Compound & Symmetry & System & Functional & Remark & Result \\
\hline
monoclinic HfO2 & P21/c & interstitial Cu, charge 0, spin 1/2, about C1 symmetry, nucleus: Hf with 7 O at 2.05 to 2.24 Å, 4.83 Å from the atom with the most spin & PBEsol on HSE06 geometries & hardly checked against measurements for such a metal; this charge is never the stable one; the orbital term is left out, and may be large; the isotropic part lacks core polarization & isotropic component of the ¹⁷⁷Hf hyperfine tensor 23.6 MHz; ¹⁷⁷Hf anisotropic hyperfine parameter b (A∥ = a + 2b) -0.73 MHz \\
PMe3 adsorbed on α-cristobalite SiO2(101) with 4.9 single silanols per nm² & - & molecular adsorption, coverage 0.61 nm⁻² & ωB97M-V//r2SCAN+rVV10 & the same calculation in r2SCAN+rVV10 missed its lab check & adsorption energy, defined as E(adsorbate/surface) − E(surface) − E(free adsorbate) -0.64 eV \\
bare Ru(0001) surface & - & isopropoxodimethylaluminium adsorbed on a full inhibitor layer of (dimethylamino)trimethylsilane (bound by SiMe3(NMe2) → SiC5H14N* + ½ H2; 1.9 per nm²), in-plane cell area 1.57 nm² & transition-state theory on r2SCAN+rVV10 & not checked against measurements; the inhibitors move aside, over an unknown barrier; with estimated vibrations & activation energy for molecular desorption from the Arrhenius equation at 250 °C 1.11 eV; log10 A (s⁻¹), molecular desorption, 250 °C 19.6; log10(k_des/s⁻¹) for molecular desorption at 150 °C 6.4; log10(k_des/s⁻¹) for molecular desorption at 250 °C 9.0; log10(k_des/s⁻¹) for molecular desorption at 350 °C 10.7 \\
amorphous phase of InGaZnO₄ (270 K/ps quench) & - & Zn atom (bonded to 4 O; 2.97 Å from the defect) at interstitial H (charge -1; as a hydroxyl; nearest metals Zn at 2.5 Å, Ga at 2.8 Å, In at 2.9 Å, Zn at 3.0 Å and Ga at 3.1 Å) & r²SCAN & not checked against measurements; a learned potential made the glass; metals trap two of the electrons, and in HSE06 such forms are almost never as stable as charge +1; includes a lasting rearrangement of the glass; without the cell's charged background, about 0.2 eV higher per unit of positive charge; with the core hole its sign may differ & Zn 1s binding energy shift without final-state effects, relative to the Zn average in the defect-free film 0.10 eV; initial-state chemical shift of the Zn 1s XPS binding energy from the same atom's defect-free value -0.30 eV \\
Cr(CO)₆ adsorbed on silicon (100)-(2×1) terminated with one H per dimer atom & - & molecular adsorption, coverage 0.85 nm⁻² & r2SCAN+rVV10 & - & surface deformation energy 0.00 eV; adsorbate deformation energy 0.00 eV; adsorbate-surface interaction energy E_int at the adsorbed geometry -0.40 eV; ΔEc,nl on adsorption (nonlocal dispersion term) -0.33 eV \\
Mo (molybdenum) & Im3̄m & freestanding (100) thin film (t = 1.1 nm), at 300 K, for charge transport in the [001] direction in a slab of 7 atomic planes & RPBE on rescaled r2SCAN geometries & not checked against measurements; functionals differ widely on its moments & width-normalized ballistic conductance at ΔEF = -0.2 eV 10.5 G₀/nm; width-normalized ballistic conductance at ΔEF = -0.1 eV 13.0 G₀/nm; width-normalized ballistic conductance at ΔEF = +0.1 eV 14.5 G₀/nm; width-normalized ballistic conductance at ΔEF = +0.2 eV 14.3 G₀/nm \\
single W atom on freestanding 1H-WSe₂ monolayer with one Se vacancy in the top Se layer & - & - & HSE06+rVV10 on r2SCAN+rVV10 geometries & the same calculation in r2SCAN+rVV10 missed its lab check & maximum binding energy over all sites, relative to the free atom (positive = bound) 4.94 eV; transition-state energy for penetration relative to the free atom -0.94 eV; energy of the most strongly bound site measured from the adatom state on the pristine sheet -3.77 eV; energy at the top of the pass-through path measured from the adatom state on the pristine monolayer 0.23 eV \\